{"compound": "amorphous InGaZnO4 (cooled at 3 K/ps)", "system": "Ga atom (neighbours O at 1.88, 1.91, 2.06 and 2.08 Å; H at 1.60 Å; nearest metal Ga at 3.05 Å; 1.58 Å from the defect) at an O vacancy holding two H (charge 0; as two H on metals; the missing O was bonded to 3 Ga; nearest metals Ga at 1.6 Å, Ga at 2.1 Å, Ga at 2.8 Å, Ga at 2.9 Å and Zn at 3.3 Å)", "method": "HSE06 ΔSCF on r2SCAN geometries", "remark": "not checked against measurements; a learned potential made the glass; includes a lasting rearrangement of the glass", "gallium 2p core-level binding energy minus its mean value in the film without defects [eV]": -0.02}